First-principles data

r2SCAN+rVV10 predicts that a C atom (in C6H14O3V; bonded to H, O and 2 C; one of 2 alike) of the adsorbed product of the step O-H* + VO(OiPr)3 → O-VO(OiPr)2* + iPrOH on hydroxylated α-Al<sub>2</sub>O<sub>3</sub>(0001) surface with 15.3 bridging OH groups per nm² (areal coverage of 0.73 per square nanometer) (remark: the product may have lower forms) has a C-H bond distance of 1.10 Å, a C-O bond distance of 1.43 Å, a bond distance R(C–C) of 1.52 Å and a height h above the top non-H atom of the adsorbate-free slab of 3.5 Å.

r2SCAN+rVV10 predicts that a C atom (in C6H14O3V; bonded to H, O and 2 C; one of 2 alike) of the adsorbed product of the step Si-H* + VO(OiPr)3 → Si-VO(OiPr)2* + iPrOH on Si(100)-(2×1), with one H on each dimer atom (coverage 0.85 per nm²) (remark: the product may have lower forms) has a C-H bond distance of 1.10 Å, a C-O bond distance of 1.43 Å, a smallest bond length d(C–C) of 1.51 Å, a maximum C–C bond length of 1.52 Å and a height h above the top non-H atom of the adsorbate-free slab of 3.2 Å.

r2SCAN+rVV10 gives a C atom (bonded to 3 H and C) of intact adsorbed BuSH on clean monoclinic ZrO<sub>2</sub>(-111) slab (areal coverage of 0.75 per square nanometer) (remark: at best metastable, as a reacted form is lower) a C-H bond distance of 1.09 Å, a bond distance R(C–C) of 1.52 Å and a height h above the top non-H atom of the adsorbate-free slab of 3.1 Å.

r2SCAN+rVV10 gives a C atom (in C2H5Al; bonded to 3 H and C) of reacted AlEt3 (split into C2H5Al (on Pt) and 2 × C2H5 (on Pt)) on clean Pt(111) (areal coverage of 0.94 per square nanometer) (remark: other products may be lower) a C-H bond distance of 1.09 Å, a bond distance R(C–C) of 1.54 Å and a height h above the top non-H atom of the adsorbate-free slab of 4.1 Å.

r2SCAN+rVV10 gives a C atom (in C4H10AlO; bonded to H, O and 2 C) of reacted AlMe2(OiPr) (split into C4H10AlO (on Al and N) and CH3 (on Al)) on bare AlN(10-10) (coverage 0.59 per nm²) (remark: other products may be lower) a C-H bond distance of 1.09 Å, a C-O bond distance of 1.47 Å, a smallest bond length d(C–C) of 1.51 Å, a maximum C–C bond length of 1.52 Å and a height h above the top non-H atom of the adsorbate-free slab of 2.9 Å.

r2SCAN+rVV10 gives a C atom (in C10H29N5Ta; bonded to 2 H and N, and to Si of the surface) of reacted Ta(NMe2)5 (split into C8H23N4Ta (on N and Si), H (on N) and C2H6N (on Si)) on bare β-Si3N4(0001) (coverage 0.67 per nm²) (remark: the surface is metastable, as it has a lower form; other products may be lower) a C-H bond distance of 1.10 Å, a C-N bond distance of 1.46 Å, a C–Si bond length to the surface of 1.87 Å and a height h above the top non-H atom of the adsorbate-free slab of 1.3 Å.

r2SCAN+rVV10 predicts that a C atom (bonded to H, 2 C and Ru; one of 10 alike) of intact adsorbed RuCp2 on amorphous HfO2 with 6.7 F per nm² (coverage 0.84 per nm²) (remark: one small patch, and a learned potential made the glass; the surface is metastable, as it has a lower form) has a C-H bond distance of 1.08 Å, a smallest bond length d(C–C) of 1.42 Å, a maximum C–C bond length of 1.43 Å, a C-Ru bond distance of 2.17 Å and a height h above the top non-H atom of the adsorbate-free slab of 0.3 Å.

r2SCAN+rVV10 predicts that a C atom (in C4H12NSi; bonded to 3 H and C; one of 3 alike) of the adsorbed product of the step SiH2(NHtBu)2 → SiH2(NHtBu)* + NHtBu* on clean TiN(100) surface (areal coverage of 0.86 per square nanometer) (remark: the program warned about the relaxation's electronic state; the product may have lower forms) has a C-H bond distance of 1.09 Å, a bond distance R(C–C) of 1.52 Å and a height h above the top non-H atom of the adsorbate-free slab of 3.6 Å.

r2SCAN+rVV10 gives a C atom (in a molecule with no bond to the surface; bonded to 2 H and 2 C; one of 2 alike) of intact adsorbed BuOH on α-cristobalite SiO2(101) with 2.4 OSiMe3 and 2.4 OH per nm² (coverage 0.61 per nm²) (remark: one of several forms of this termination) a C-H bond distance of 1.09 Å, a smallest bond length d(C–C) of 1.52 Å, a maximum C–C bond length of 1.53 Å and a height h above the top non-H atom of the adsorbate-free slab of -0.1 Å.

r2SCAN+rVV10 gives a C atom (in C4H10NSi; bonded to 3 H and C; one of 2 alike) of reacted SiH3(NEt2) (split into C4H10NSi (on Rh) and 3 × H (on Rh)) on clean Rh(111) (areal coverage of 1.01 per square nanometer) (remark: other products may be lower) a C-H bond distance of 1.09 Å, a bond distance R(C–C) of 1.52 Å and a height h above the top non-H atom of the adsorbate-free slab of 4.0 Å.

r2SCAN+rVV10 gives a C atom (bonded to H and 2 C; C-C 1.37 to 1.43 Å) of intact adsorbed Ru(EtCp)2 on bare Si<sub>0.5</sub>Ge<sub>0.5</sub>(100) in the p(2×2) buckled-dimer reconstruction (areal coverage of 0.82 per square nanometer) (remark: one random arrangement of the alloy; partly dissociated, with a bond stretched by over 18%) a C-H bond distance of 1.08 Å and a height h above the top non-H atom of the adsorbate-free slab of 3.0 Å.

r2SCAN+rVV10 gives a C atom (in C6H14NSi; bonded to H, N and 2 C; one of 2 alike) of reacted SiH3(NiPr2) (split into C6H14NSi (on Pd) and 3 × H (on Pd)) on bare Pd(111) (coverage 0.95 per nm²) (remark: other products may be lower) a C-H bond distance of 1.10 Å, a C-N bond distance of 1.49 Å, a bond distance R(C–C) of 1.53 Å and a height h above the top non-H atom of the adsorbate-free slab of 4.1 Å.